{"formula": "trigonal BaTlO6I", "sg": "P312", "xc": "DD-RSH-CAM", "calculated widest DOS gap near the Fermi level EF [eV]": 5.113, "calculated energy separation between the highest filled and lowest empty states [eV]": 5.113}
{"formula": "Pb7S6Te", "sg": "R-3m", "xc": "vdW-DF3-opt2", "calculated widest DOS gap near the Fermi level EF [eV]": 0.411, "calculated energy separation between the highest filled and lowest empty states [eV]": 0.411}
{"formula": "monoclinic K2CdPbO4", "sg": "P2/m", "xc": "r2SCAN meta-GGA", "calculated widest DOS gap near the Fermi level EF [eV]": 1.280, "calculated energy separation between the highest filled and lowest empty states [eV]": 1.206}
{"formula": "ZrReS4", "case": "neutral sulfur vacancy (V_S) (site 2 of 3) in a sheet, 36 atoms per supercell", "xc": "HSE06 hybrid DFT", "calculated widest DOS gap near the Fermi level EF [eV]": 0.619, "calculated energy separation between the highest filled and lowest empty states [eV]": 0.619}
{"formula": "orthorhombic CaScCuSe3", "sg": "Cmcm", "case": "lead substitutional on copper (Pb_Cu), substitution level 1/6", "xc": "r2SCAN meta-GGA", "calculated widest DOS gap near the Fermi level EF [eV]": 1.030, "calculated energy separation between the highest filled and lowest empty states [eV]": 0.000}
{"formula": "orthorhombic MgSnO2", "sg": "Pmm2", "xc": "r2SCAN+rVV10", "calculated widest DOS gap near the Fermi level EF [eV]": 1.435, "calculated energy separation between the highest filled and lowest empty states [eV]": 1.435}
{"formula": "double perovskite Ba2YSbO6", "sg": "Fm-3m", "xc": "DD-PBE0", "calculated widest DOS gap near the Fermi level EF [eV]": 6.609, "calculated energy separation between the highest filled and lowest empty states [eV]": 6.609}
{"formula": "Mg3ZnO4", "sg": "C2/m", "xc": "HSE06 hybrid DFT", "calculated widest DOS gap near the Fermi level EF [eV]": 4.175, "calculated energy separation between the highest filled and lowest empty states [eV]": 4.175}
{"formula": "cubic Hf3N4", "xc": "AK13", "calculated widest DOS gap near the Fermi level EF [eV]": 1.611, "calculated energy separation between the highest filled and lowest empty states [eV]": 1.611, "observed": "band gap 1.8 eV (cubic (c-Hf3N4))"}
{"formula": "Mg3Ga2GeO8", "sg": "Cm", "case": "neutral Ga vacancy (site 1 of 2), 28-atom cell", "xc": "DSH", "remark": "doubtful", "calculated widest DOS gap near the Fermi level EF [eV]": 2.471}
{"formula": "trigonal Pb3SSeTe", "sg": "P3m1", "case": "arsenic substitutional on selenium (As_Se) (site 2 of 2), substitution level 1/6", "xc": "r2SCAN meta-GGA", "calculated widest DOS gap near the Fermi level EF [eV]": 0.622, "calculated energy separation between the highest filled and lowest empty states [eV]": 0.000}
{"formula": "monoclinic Hg2Zn4SeTe5", "sg": "Cm", "case": "cadmium substitutional on mercury (Cd_Hg) (next to 2 Se and 2 Te), substitution level 1/6", "xc": "HSE06 hybrid DFT", "calculated widest DOS gap near the Fermi level EF [eV]": 1.212, "calculated energy separation between the highest filled and lowest empty states [eV]": 1.212}